DFT results

Compound & Space group & System & Functional & Calculated band gap E$_g$ [eV] \\
\hline
Ba3IrO5 & Immm & - & MS-PBEl & 0.0 \\
ordered Ta$_{0.5}$Nb$_{0.5}$S$_2$ & P-3m1, trigonal & (0001) biaxial strain, ε = -1% & r²SCAN+D3(BJ) & 0.0 \\
W3ZrS8 & P-6m2 & - & LDA (VWN) & 0.0 \\
ordered Mg$_{0.5}$Cd$_{0.5}$Se & C2/m, monoclinic & - & HSE & 1.1 \\
ordered Rb$_{0.8}$Cs$_{0.2}$I & Immm, orthorhombic & - & TPSSh & 5.0 \\
InSnCu2 & P-3m1 & P-3m1 order with 75% unlike pairs & HSE & 0.0 \\
Mg$_4$PdHg$_2$ & R-3m, rhombohedral & in the unit cell of Mg$_4$PdZn$_2$ & HISS & 0.0 \\
ordered MgAl$_{1.5}$Ga$_{0.5}$Te$_4$ & C2, monoclinic & - & TASK & 2.5 \\